Computed values

With r2SCAN, we obtain for the (001) face of Al<sub>4</sub>GeO<sub>8</sub> (#12) (22.7 Å thick layer) a CBM depth below vacuum of 4.0 eV.

Calculations on the (100) face of GeSc<sub>2</sub>Te<sub>4</sub> (#119) (5.9 Å thick layer) with PBEsol yield a CBM depth below vacuum of 4.4 eV.

With vdW-DF-C09, we obtain for the (110) face of cubic AlAs (6.1 Å thick layer) a CBM depth below vacuum of 5.0 eV. In experiments on AlAs (zincblende, F-43m), the electron affinity is 3.51 eV (298 K).

Calculations on a sheet of ZrSnS4 (C2/m) (1 layer) with LAK yield a CBM depth below vacuum of 6.2 eV.

With revPBE+D3(BJ), we obtain for the (111) face of Cs<sub>2</sub>SnI<sub>6</sub> double perovskite (20.9 Å thick layer) a CBM depth below vacuum of 5.3 eV.

With r2SCAN, we obtain for the (110) surface of β-Zn2V2O7 (C2/m) (10.1 Å film) a CBM depth below vacuum of 5.2 eV.

Calculations on the (11-20) face of strontium lead telluride (SrPbTe<sub>2</sub>) (#166) (4.7 Å thick layer) with PBE yield a CBM depth below vacuum of 2.7 eV.

Calculations on the (10-10) face of magnesium lithium phosphide (MgLiP) (#189) (17.0 Å thick layer) with LAK yield a CBM depth below vacuum of 3.0 eV.

Calculations on a two-dimensional structure of MoSSe (#164) (5 layers thick) with PBE+D3(BJ) (remark: doubtful) yield a CBM depth below vacuum of 3.9 eV.

Calculations on a two-dimensional structure of aluminum nitride (AlN) with rVV10 yield a CBM depth below vacuum of 2.7 eV.

Calculations on the (10-10) face of wurtzite GaSb (3.7 Å thick layer) with LDA yield a CBM depth below vacuum of 3.8 eV. In experiments on GaSb (F-43m), the electron affinity is 4.06 eV (approximate value).

Calculations on the (10-10) face of lithium iodide (LiI) (#186) (4.0 Å thick layer) with TPSS yield a CBM depth below vacuum of 1.6 eV. In experiments on LiI (Fm-3m), the electron affinity is 1.4 eV.